Simulation summary

WC run on CoCu3Al6 (P3m1) finished: electronic density of states near the Fermi level (within about 0.2 eV) = 0.191 states/eV per atom
PBEsol+SOC run on TiCrAs (P-62m) finished: electronic density of states near the Fermi level (within about 0.2 eV) = 0.623 states/eV per atom
DFT-PBEsol run on tetragonal ZnTa₄In₅ (P4/mmm) finished: electronic density of states near the Fermi level (within about 0.2 eV) = 0.563 states/eV per atom
rev-vdW-DF2 run on trigonal In₃AlN₃Sb (P3m1) finished: electronic density of states near the Fermi level (within about 0.2 eV) = 0.238 states/eV per atom
hybrid DFT (HSE06) run on hexagonal Ni₃Sb (P6₃/mmc) finished: electronic density of states near the Fermi level (within about 0.2 eV) = 0.506 states/eV per atom
AM05 run on rhombohedral VMo₂C₂ (R3̄m) finished: electronic density of states near the Fermi level (within about 0.2 eV) = 0.551 states/eV per atom
DFT-PBEsol run on FePt7Si2 (I4/mmm) finished: electronic density of states near the Fermi level (within about 0.2 eV) = 0.526 states/eV per atom, spin polarisation near the Fermi level = -32.49 %, largest single-site spin moment (m_max) = 3.309 μ_B, magnetocrystalline anisotropy energy E_MCA (positive favors an easy axis) = -0.180 meV atom⁻¹, E_MCA/V (easy axis positive) = -1.934 MJ/m³, local orbital moment on the most magnetic species = 0.016 μ_B
DFT (LDA) run on A15 V₃Sn, -2.4% strain applied along the [111] axis finished: electronic density of states near the Fermi level (within about 0.2 eV) = 1.554 states/eV per atom
DFT (r2SCAN) run on tetragonal Y₃Ru₂Al (P4/mmm) finished: electronic density of states near the Fermi level (within about 0.2 eV) = 0.512 states/eV per atom, Hill shear modulus = 46.48 GPa, VRH-averaged elastic modulus E = 119.7 GPa, C11 = 174.3 GPa, C12 = 57.33 GPa, C13 = 65.40 GPa
HISS run on cubic TaFe₄Zn (F4̄3m) finished: electronic density of states near the Fermi level (within about 0.2 eV) = 0.415 states/eV per atom, spin polarisation near the Fermi level = -27.96 %, largest single-site spin moment (m_max) = 3.062 μ_B
DFT-PBEsol run on monoclinic TaNbS₅ (Pm) finished: electronic density of states near the Fermi level (within about 0.2 eV) = 0.561 states/eV per atom
mBEEF run on tetragonal InBPSb (P4̄m2) (remark: doubtful) finished: electronic density of states near the Fermi level (within about 0.2 eV) = 0.271 states/eV per atom